cubic BAs, Sb_B center, minimum-energy configuration at every charge state by hybrid DFT (HSE06) (remark: not checked against measurements) -> relaxation volume at charge +2, Fermi level at the top of the valence band 25.2 Å3, relaxation volume ΔV_rel of the +2 charge state, Fermi energy at the conduction band edge 23.1 Å3, strain derivative of the defect formation energy, dE_f/dε, for biaxial tension in the (001) plane, q = +2, E_F at the VBM -349 meV/%, slope of defect formation energy vs. tensile strain, uniaxial stress along [110], charge +2, Fermi level at the valence band edge -171 meV/%
bare GaN(10-10), N atom (bonded to 2 C and Sn; one of 2 alike) of intact adsorbed Sn(NMe2)4, coverage 1.01 per nm² by PBEsol ΔSCF on r2SCAN+rVV10 geometries (remark: not checked against measurements) -> N 1s core-level shift relative to N bonded to 2 C and Sn in gas-phase Sn(NMe2)4 -0.38 eV
the reaction SiHCl3* → SiCl3* + H* on Si-terminated Mo3Si(110) precovered with 3.0 CO per nm², 1.35 nm² cell by r2SCAN+rVV10//rev-vdW-DF2 (remark: the same calculation in rev-vdW-DF2 missed its lab check on clean surfaces' barriers; any barrier to entering the layer is left out) -> transition-state energy relative to the gas-phase reactant -0.50 eV
CHOH* → CH* + OH* on Al/Ru-terminated RuAl(110) by optB88-vdW//rev-vdW-DF2 (remark: not checked against measurements) -> reaction energy for separately adsorbed reactants and products -1.16 eV
an adlayer of atomic C on Al/Cu-terminated θ-CuAl2(101), 1.41 nm² cell by RPBE//rev-vdW-DF2 (remark: not checked against measurements; the surface itself rearranges; may be far too high, as forms that rebuild the surface were set aside) -> mean formation energy per adsorbate at 8.5 per nm², against CH₄(g) and H₂(g) 2.41 eV
a-In–Ga–Zn–O with cation ratio In:Ga:Zn = 2:1:3, Zn atom (bonded to 5 O at 2.00 to 2.17 Å), pristine, quenched model 6 by DFT (r2SCAN) (remark: such values missed their lab check; a learned potential made the glass) -> C_Q(⁶⁷Zn) 11.4 MHz, η_Q 0.35
amorphous In-Ga-Zn oxide (In:Ga:Zn = 1:1:4), O atom (bonded to 2 Ga and 2 Zn; 3.50 Å from the defect) at interstitial H (charge -1; as a hydroxyl; nearest metals Zn at 2.3 Å, Zn at 2.5 Å, Zn at 2.5 Å, Zn at 2.6 Å and Ga at 2.9 Å) by LAK on r2SCAN geometries (remark: such values missed their lab check; a learned potential made the glass; it may ionize in a larger cell; metals trap two of the electrons, and in HSE06 such forms are almost never as stable as charge +1; includes a lasting rearrangement of the glass) -> ¹⁷O C_Q -2.75 MHz
glassy In₂O₃, O atom (bonded to 4 In; 3.27 Å from the defect) at interstitial H (charge -1; as a hydroxyl; nearest metals In at 2.6 Å, In at 2.7 Å, In at 2.7 Å, In at 2.9 Å and In at 2.9 Å) by DFT (r2SCAN) (remark: such values missed their lab check; a learned potential made the glass; metals trap two of the electrons, and in HSE06 such forms are almost never as stable as charge +1; includes a lasting rearrangement of the glass) -> ¹⁷O C_Q -3.65 MHz, η_Q 0.14
bare Ge(100), with buckled dimers (p(2×2)), C atom (in C6H14N; bonded to H, N and 2 C; one of 2 alike) of the adsorbed product of the step SiH3(NiPr2) → SiH3* + NiPr2*, coverage 0.78 per nm² by r2SCAN ΔSCF on r2SCAN+rVV10 geometries (remark: not checked against measurements; the product may have lower forms) -> core-level C 1s binding-energy shift (relative to C bonded to H, N and 2 C in gaseous SiH3(NiPr2)) -1.03 eV, initial-state part of the C 1s shift (relative to C bonded to H, N and 2 C in gaseous SiH3(NiPr2)) 0.56 eV, final-state (screening) part of the C 1s shift (relative to C bonded to H, N and 2 C in gaseous SiH3(NiPr2)) -1.59 eV
gas-phase protolysis NbH3Cp2 + HCOOH → NbH2(HCOO)Cp2 + H2 by PW6B95-D3(BJ)//ωB97X-D3(BJ) (remark: the same calculation in ωB97M-V missed its lab check on activation energies) -> activation enthalpy ΔH‡ at 298 K for the singlet pathway from isolated reactants 81.3 kJ mol⁻¹
Si(001)-2×1 surface without adsorbates, band of the scissor of GeH2 bonded to two Ge (mixed with the scissor of GeH2 bonded to Ge; one mode per cell) at the reacting site after the step Ge2H6(g) → Ge2H5* + H* (at the two atoms of one dimer (bare Ge and bare Ge)), cell covering 2.4 square nanometres by DFT-PBEsol (remark: not checked against measurements; the product may have lower forms) -> IR band intensity per simulation cell (electric field along the surface normal) 39 km/mol
ZrSiO₄ in I4₁/amd, #141, (P_Si–V_O) defect complex, charge 0, spin 1/2, about Cs symmetry, nucleus: P with 3 O at 1.60 to 1.63 Å, part of the defect, 3.08 Å from the atom with the most spin by DD-PBE0 on HSE06 geometries (remark: the isotropic part lacks core polarization) -> isotropic ³¹P hyperfine coupling constant 952 MHz, b(³¹P) (A∥ = a + 2b) 22.9 MHz